First-principles data

According to rVV10, a sheet of SnMgTiTe4 [R3m] (1 layer) has a mean nearest-neighbour (NN) spacing of 2.874 Å, a distance between the outermost atomic planes of 11.18 Å and a lattice constant a of 4.151 Å.
At the PBEsol level, a (110)-oriented surface of CaF2-type cobalt disilicide (film thickness 7.5 Å) shows a mean nearest-neighbour (NN) spacing of 2.286 Å, a slab thickness between the outermost nuclei of 5.691 Å and a shortest interatomic distance of 2.283 Å.